Crystal; Symmetry; Theory; Result
triclinic Ag2PdAuCl8 (silver palladium gold chloride); P-1, no. 2; r2SCAN+rVV10; "magnetic moment at the Ag site 0.17 Bohr magnetons; magnetic moment at the Pd site 0.14 Bohr magnetons"
C17H14O2; Cc; DFT-HSE06; "calculated smallest valence-to-conduction band separation at the same k-point 2.69 eV; calculated band gap with SOC 2.69 eV"
monoclinic C4H5ClN2O4; P21/c, no. 14; r2SCAN+rVV10; "EFG tensor eigenvalue Vzz for Cl 0.30 ×10²¹ V/m²; chlorine electric field gradient (EFG) asymmetry parameter 0.58; magnitude of e²qQ/h at the Cl site 0.584 MHz; highest zero-field quadrupole resonance frequency of the Cl nuclei 0.308 MHz"
tetragonal CeCu2Si2 (cerium copper silicide); I4/mmm, no. 139; DFT-r2SCAN; "EFG tensor eigenvalue Vzz for Cu -1.71 ×10²¹ V/m²; copper electric field gradient (EFG) asymmetry parameter 0.01; magnitude of e²qQ/h at the Cu site 9.11 MHz; highest zero-field quadrupole resonance frequency of the Cu nuclei 4.56 MHz; EFG tensor eigenvalue Vzz for Si 2.15 ×10²¹ V/m²; silicon electric field gradient (EFG) asymmetry parameter 0.00"